- PtPd2Tl in P4/mmm: r2SCAN crystal density 15.22 g/cm^3, mean nearest-neighbour distance 2.851 angstrom, lattice constant a 4.112 angstrom, cell parameter along the c axis 3.950 angstrom, mean distance between the thallium site and the 12 closest atoms 2.870 angstrom
- Ga5N3As2 in C2: r2SCAN crystal density 5.937 g/cm^3, mean nearest-neighbour distance 2.067 angstrom, lattice constant a 10.96 angstrom, b-axis lattice constant 4.957 angstrom, cell parameter along the c axis 7.789 angstrom, angle β between the conventional lattice vectors a and c 134.4 °
- Y2GeBr2 in P-3m1: rev-vdW-DF2 crystal density 4.763 g/cm^3, mean nearest-neighbour distance 2.892 angstrom, lattice constant a 4.103 angstrom, cell parameter along the c axis 9.811 angstrom, mean distance between the yttrium site and the 6 closest atoms 2.901 angstrom
- monoclinic Ag2CdGeSSe3 in Cm: HSE06 crystal density 5.400 g/cm^3, mean nearest-neighbour distance 2.410 angstrom, lattice constant a 8.188 angstrom, b-axis lattice constant 8.300 angstrom, cell parameter along the c axis 7.290 angstrom, angle β between the conventional lattice vectors a and c 123.8 °
- layered lithium titanium disulfide in P-3m1: PBEsol crystal density 3.239 g/cm^3, mean nearest-neighbour distance 2.464 angstrom, lattice constant a 3.383 angstrom, cell parameter along the c axis 6.154 angstrom, mean distance between the titanium site and the 6 closest atoms 2.442 angstrom [experimental value: a = 3.435, c = 6.18 Å (filled CdI2 type)]
- monoclinic TiNbO4 in C2/m: r2SCAN crystal density 4.434 g/cm^3, mean nearest-neighbour distance 1.902 angstrom, lattice constant a 12.26 angstrom, b-axis lattice constant 3.888 angstrom, cell parameter along the c axis 6.710 angstrom, angle β between the conventional lattice vectors a and c 106.5 °
- orthorhombic NaTaF3 in Imma: PBEsol (remark: doubtful: the cells may be in different spin or electronic states, so their differences needn't come from the stated change) crystal density 7.080 g/cm^3, mean nearest-neighbour distance 2.093 angstrom, lattice constant a 4.811 angstrom, b-axis lattice constant 9.882 angstrom, cell parameter along the c axis 5.149 angstrom, mean distance between the tantalum site and the 6 closest atoms 2.222 angstrom
- tetragonal CrCoAl in I4mm: r2SCAN crystal density 6.628 g/cm^3, mean nearest-neighbour distance 2.427 angstrom, lattice constant a 2.647 angstrom, cell parameter along the c axis 9.863 angstrom, mean distance between the cobalt site and the 13 closest atoms 2.569 angstrom
- rhombohedral TlIF6 in R-3m: r2SCAN crystal density 5.107 g/cm^3, mean nearest-neighbour distance 2.138 angstrom, lattice constant a 5.643 angstrom, cell parameter along the c axis 15.75 angstrom, mean distance between the thallium site and the 12 closest atoms 3.174 angstrom
- tetragonal LaFeNb2O7Br in P4/mmm: r2SCAN crystal density 5.271 g/cm^3, mean nearest-neighbour distance 2.058 angstrom, lattice constant a 3.896 angstrom, cell parameter along the c axis 11.88 angstrom, mean distance between the iron site and the 2 closest atoms 1.912 angstrom
- rhombohedral Pb2Zn5S5Se2 in R3m: r2SCAN crystal density 5.213 g/cm^3, mean nearest-neighbour distance 2.433 angstrom, lattice constant a 3.942 angstrom, cell parameter along the c axis 75.22 angstrom, mean distance between the lead site and the 4 closest atoms 2.850 angstrom
- CrSn2TaO8 in Immm: HSE06 crystal density 7.246 g/cm^3, mean nearest-neighbour distance 1.989 angstrom, lattice constant a 6.576 angstrom, b-axis lattice constant 6.673 angstrom, cell parameter along the c axis 12.50 angstrom, mean distance between the chromium site and the 6 closest atoms 2.009 angstrom